First-principles data

Formula & Space group & Case & Method & Remark & Segregation energy (on the site nearest the fault plane, negative if bound) [eV] \\
\hline
Ru & P63/mmc & Rh on Ru's site at the I1 stacking fault on (0001) & r2SCAN & not checked against measurements; the reference site may not be converged & -0.119 \\